Calculated properties

Formula & Symmetry & System & Method & Remark & Result \\
\hline
N dangling bond (backed by three Ga) with added H near the interface of Al2SiO5 on GaN(0001) & - & distance from interface 2 1.2 Å, within GaN, (000$\bar{1}$) N-face in contact with Al$_2$SiO$_5$ & HSE06 & one site in one model; a lower structure may be missing; not checked against measurements & binding energy (positive if bound) relative to interstitial H 5.1 Å into the GaN (Fermi level at the VBM of GaN) 2.14 eV; binding energy (positive if bound) relative to interstitial H 5.1 Å into the GaN (Fermi level at mid-gap of GaN) 3.56 eV; binding energy (positive if bound) relative to interstitial H 5.1 Å into the GaN (Fermi level at the CBM of GaN) 2.72 eV \\
AlH$_3$Cl on the mixed aluminum/iridium-terminated IrAl (110) surface & - & - & optB88-vdW//rev-vdW-DF2 & the same calculation in rev-vdW-DF2 missed its lab check; a bond is so stretched that an adsorbate may be little more than its pieces & E$_f$ [reference phases: Al(s), HCl(g), H$_2$(g)] -3.84 eV \\
amorphous In-Zn oxide (In:Zn = 1:2) & - & O atom (bonded to 2 In and 2 Zn at 1.96 to 2.23 Å), defect-free, quenched sample 1 & r2SCAN with semicore states & such values missed their lab check; a learned potential made the glass & ¹⁷O quadrupolar coupling constant C_Q -1.76 MHz \\
fluorinated β-Ga2O3(010), with 11.6 F per nm² & - & ligand transfer F* + HBr → Br* + HF, which hands Br to a top Ga atom (originally bonded to 3 F and 2 O), 1.37 nm² cell & r2SCAN+rVV10 & this method missed its lab check on barriers; the barrier may be largely the molecule's release from another site; the surface is metastable, as it has a lower form & E$_a$ from the adsorbed state 0.12 eV; apparent activation barrier relative to the separated reactants -0.62 eV; reverse barrier from the adsorbed products 1.04 eV; E$_a$,overall (largest rise from any state to a later one, incl. desorption) 1.07 eV \\
gaseous bis(tert-butylimido)bis(dimethylamido)molybdenum (Mo(NtBu)2(NMe2)2) & - & Mo atom (bonded to 4 N), free molecule & HSE06 ΔSCF on r2SCAN+rVV10 geometries & its lab check passed, but lacked some of these elements; less sure for a transition metal in a compound & core-level Mo 3d5/2 binding-energy shift (relative to Mo bonded to 6 C in gaseous hexacarbonylmolybdenum) 0.91 eV \\
GaAs (gallium arsenide) & #216 & slip by 1/2[1-10] on (111), shuffle set, 2% biaxial tensile strain in the slip plane & LDA on r2SCAN geometries & not checked against measurements & unstable stacking energy, atoms relaxed only perpendicular to the fault plane 1233 mJ/m² \\
amorphous Si$_3$N$_4$, surface groups: 4.3 NH$_2$/nm² + 4.3 NH/nm² & - & hexanethiol adsorbed, cell footprint 1.16 nm² & rev-vdW-DF2//r2SCAN+rVV10 & not checked against measurements; one patch of a glass that a learned potential made; the slab has a lower form & energy change on adsorption of the intact molecule (negative if bound) -0.80 eV \\
gaseous WF3 & - & - & PBE0-D3(BJ) & - & static dipole moment 0.00 D; HOMO energy level -6.55 eV; calculated HOMO–LUMO energy gap 3.79 eV; zero-point energy 15.3 kJ/mol; S⦵ at 298 K 318 J/(mol K) \\
I⁻ production by DEA to gas-phase AsI$_3$ with AsI$_2$ as the neutral fragment & - & - & ωB97M-V//ωB97X-D3(BJ) & not checked against measurements & thermodynamic threshold energy at 0 K -1.17 eV \\
H-covered Si(001)-2×1 with unrebonded SB steps & - & reaction Si3H8(g) + H* → SiH3* + Si2H6(g) (exchange with a surface group; the molecule's Si atom gives one of its own H atoms to the leaving group, and takes the surface's) at a surface Si atom at a step's edge, 4.73 nm² cell & transition-state theory on HSE06-D3(BJ)//r2SCAN+rVV10 & not checked against measurements & log10 of the reaction rate per free site in s⁻¹ from the gas at 1 Torr and 400 °C -7.5; log10 of the reaction rate per free site in s⁻¹ from the gas at 1 Torr and 600 °C -5.4; log10 of the reaction rate per free site in s⁻¹ from the gas at 1 Torr and 800 °C -4.1; log10 of the reaction rate per free site in s⁻¹ from the gas at 1 Torr and 1000 °C -3.2; log k (base 10, s⁻¹) referenced to the adsorbed state, T = 400 °C 0.5; log k (base 10, s⁻¹) referenced to the adsorbed state, T = 600 °C 3.2 \\
GeF(NH$_2$)⁺ + NH$_2$ + 2e⁻ channel in electron ionization of gas-phase GeF(NH$_2$)$_2$ & - & - & r2SCAN-D4//ωB97X-D3(BJ) & not checked against measurements & thermodynamic threshold energy at 0 K 10.97 eV \\
monoclinic (P21/c) ZrO2 with Gd on 3.12% of the cation sites, Ga on 3.12% of the cation sites and compensating vacancies on 1.56% of the O sites & - & stress-free, one quasi-random Zr30GdGaO63 cell & HSE06 & not checked against measurements & ⟨ε$_∞$⟩ 4.44 \\
polar orthorhombic (Pca21) ZrO2 with La on 6.25% of the cation sites, Al on 6.25% of the cation sites and compensating vacancies on 3.12% of the O sites & - & stress-free, one quasi-random Zr28La2Al2O62 cell & r2SCAN+rVV10 & the polar phase is strongly distorted & effective coordination number of oxygen 3.1; average bond length l$_{av}$ of O 2.117 Å \\
amorphous In-Ga-Zn oxide (In:Ga:Zn = 1:3:6) & - & O atom (bonded to 4 Zn at 1.94 to 1.99 Å), defect-free, quenched sample 2 & HSE06 on r2SCAN geometries & such values missed their lab check; a learned potential made the glass & ¹⁷O quadrupolar coupling constant C_Q 1.39 MHz \\
reaction Al(CH3CH(CH2)CH3)* + H* → Al* + CH3CH(CH3)CH3* on Al-terminated Al3Ti(110) & - & - & RPBE//rev-vdW-DF2 & this method puts whole depositions too far uphill & ΔE$_r$ (each adsorbed species calculated separately) -0.28 eV \\
ZrS⁻ + S dissociation channel of electron attachment to an isolated ZrS$_2$ molecule & - & - & PBE0-D3(BJ)//ωB97X-D3(BJ) & not checked against measurements & thermodynamic threshold energy at 0 K 3.77 eV \\
a 5-layer stack of WSe2 in AbA BcB CaC BcB CbC stacking & - & sites lettered from the bottom, anions in capitals & rev-vdW-DF2 & not checked against measurements & absolute VBM position (referenced to the vacuum above) -5.066 eV; vacuum-aligned CBM (top-side vacuum reference) -4.017 eV \\
amorphous InGaZnO_x (In/Ga/Zn molar ratio 3/1/2) & - & O atom (bonded to 2 In, 1 Ga and 1 Zn; 2.98 Å from the defect) at interstitial H (charge +1; as a hydroxyl; nearest metals In at 2.6 Å, In at 2.7 Å, Ga at 2.9 Å, In at 3.0 Å and Ga at 3.1 Å) & HSE06 on r2SCAN geometries & such values missed their lab check; a learned potential made the glass & ¹⁷O quadrupolar coupling constant C_Q -2.72 MHz \\
amorphous InGaZnO_x (In/Ga/Zn molar ratio 1/1/2) & - & O atom (bonded to 1 Ga and 3 Zn; 2.71 Å from the defect) at interstitial H (charge -1; as a hydroxyl; nearest metals Zn at 2.3 Å, Zn at 2.4 Å, In at 2.5 Å, Ga at 2.6 Å and Ga at 2.8 Å) & r2SCAN & not checked against measurements; a learned potential made the glass; it may ionize in a larger cell; metals trap two of the electrons, and in HSE06 such forms are almost never as stable as charge +1; without the cell's charged background, about 0.2 eV higher per unit of positive charge; with the core hole its sign may differ & initial-state O 1s core-level shift (CLS) from the mean O binding energy in the defect-free film -0.07 eV; O 1s binding energy shift without final-state effects, relative to the same atom in the absence of the defect -0.51 eV \\
amorphous InGaZnO_x (In/Ga/Zn molar ratio 10/1/1) & - & O atom (bonded to 2 In and 2 Zn at 1.89 to 2.23 Å), quenched, defect-free, sample ID 3 & r2SCAN with semicore states & such values missed their lab check; a learned potential made the glass & ¹⁷O quadrupolar coupling constant C_Q -1.13 MHz \\
amorphous WO$_3$ with 4.1 OH/nm² (model of the native oxide on W) & - & reaction [C2H3O2]* + HfCl4 → Cl* + [C2H3O2]HfCl3 at a full inhibitor layer of acetic acid (bound by AcOH + OH* → C2H3O2* + H2O; 3.4 per nm²), less one molecule per cell,, 10 Pa gas pressure, 1.46 nm² cell & transition-state theory on r2SCAN+rVV10 & not checked against measurements; a structure isn't fully relaxed; from a constrained structure, not a true saddle; one patch of a glass that a learned potential made; with estimated vibrations & log10 of the attempt frequency for reaction from the adsorbed state in s⁻¹ at 250 °C 13.1; log10 of the first-order rate constant for reaction of the adsorbed species, in s⁻¹, at 250 °C 0.8 \\
the 180° domain wall on (100) in tetragonal PbTi0.500Hf0.500O3 & - & one random arrangement of 180 sites & LDA on r2SCAN+rVV10 geometries & not checked against measurements; may not be converged with the cell's length & mean areal energy barrier for flat-wall motion over one step 21 mJ/m² \\
Hf$_2$Si (hafnium silicide) & #140 & point defect Si$_{i}$ & r2SCAN + transition-state theory with r2SCAN vibrations & this method missed its lab check on diffusion in compounds; a lower path may exist & log10 of the defect diffusivity in the basal plane in cm²/s at 300 °C -16.3 \\
RuAl intermetallic & #221 & free-standing 1.04 nm thick (100) film, thickness 7 atomic layers, two Al-terminated surfaces, plus an ordered top-side F adlayer, areal density 5.6 at./nm² & r2SCAN & - & DOS(E$_F$) normalised by the number of atoms in the conductor 0.603 states/(eV atom) \\
h-BN (monolayer, free-standing), defect: Cr_B & - & - & r2SCAN+rVV10 & the conduction band edge is a weakly bound state; such values missed their lab check & (1+/0) charge transition level below the CBM 5.48 eV; (0/1−) charge transition level below the CBM 0.66 eV \\
the gas-phase dissociative ionization e⁻ + HfCl3(acac) → HfCl2(acac)⁺ + Cl + 2 e⁻ & - & acac: acetylacetonato & B2GP-PLYP-D3(BJ)//ωB97X-D3(BJ) & not checked against measurements & thermodynamic threshold energy at 0 K 10.43 eV \\
F⁻ production by DEA to gas-phase VF$_3$ with VF$_2$ as the neutral fragment & - & - & r2SCAN-D4//ωB97X-D3(BJ) & not checked against measurements & thermodynamic threshold energy at 0 K 2.09 eV \\
Σ3 (112)[1-10] symmetric tilt grain boundary in CsCl-type NiAl & - & - & r2SCAN & not checked against measurements & excess energy of the grain boundary per unit area 0.427 J/m2; interfacial excess volume per unit area 0.12 Å \\
reaction H2* + F* → HF* + H* on Si/Ti-terminated C54-TiSi2(131) (axes a < b < c) & - & - & harmonic transition-state theory on RPBE//rev-vdW-DF2 & - & log₁₀(k$_1$/s⁻¹), forward step, per site with θ = 1 for each adsorbed reactant, T = 200 °C -4.3; log₁₀(k$_1$/s⁻¹), forward step, per site with θ = 1 for each adsorbed reactant, T = 300 °C -1.5; log₁₀(k$_1$/s⁻¹), forward step, per site with θ = 1 for each adsorbed reactant, T = 400 °C 0.4; log10 of the reverse rate constant in s⁻¹ at 300 °C, per site at unit coverages 11.2 \\
clean Si(001)-2×1 terminated by a monolayer of Sb & - & reaction Si (adatom) + Sb (top layer) → Si (top layer) + Sb (adatom) (an adatom's exchange into the top layer), cell cross-section 2.36 nm² parallel to the surface & transition-state theory on RPBE//r2SCAN+rVV10 & not checked against measurements & decadic logarithm of the kinetic constant for passing over the barrier, k in s⁻¹, at 400 °C 8.4; decadic logarithm of the kinetic constant for passing over the barrier, k in s⁻¹, at 600 °C 9.4; decadic logarithm of the kinetic constant for passing over the barrier, k in s⁻¹, at 800 °C 10.0; decadic logarithm of the kinetic constant for passing over the barrier, k in s⁻¹, at 1000 °C 10.4 \\
reaction SnF$_4$(C$_2$H$_4$)(g) + e⁻ → SnF$_3$(C$_2$H$_4$)⁺(g) + F⁻(g) + e⁻ & - & - & PBE0-D3(BJ)//ωB97X-D3(BJ) & not checked against measurements & thermodynamic threshold energy at 0 K 9.28 eV \\
dissociation of adsorbed Mo(NH$_3$)F$_5$ into adsorbed Mo(NH$_3$)F$_4$ and F on Mo/N-terminated β-Mo$_2$N(001) & - & - & rev-vdW-DF2 & this method missed its lab check & activation barrier relative to the adsorbed reactant 0.23 eV \\